| Formula | Symmetry | Theory | Result |
|---|---|---|---|
| Ca6 N2 Si1 | C2/m | r²SCAN+rVV10 | electrons outside the atoms per formula unit 0.52 |
| Fe3 Ge1 Ti2 | R-3m | r²SCAN + SOC | magnetic anisotropy constant -0.40 MJ/m³; magnetic anisotropy energy -0.067 meV per magnetic atom |